Calculations on a suspended 6-cation-layer-thick TiO2 membrane cut parallel to the (112) plane of anatase (I41/amd) (NH groups replacing surface oxygen one for one, 1 per 29 Å² on each face) with LDA on r2SCAN+rVV10 geometries (remark: not checked against measurements; these methods wrongly put other TiO2 phases below rutile) yield an energy relative to the bulk rutile (P42/mnm) phase and free NH3 and H2O at 0 K of 462.1 meV per cation and an energy of the crystal that it was cut from relative to the bulk rutile (P42/mnm) phase of -35.8 meV per cation.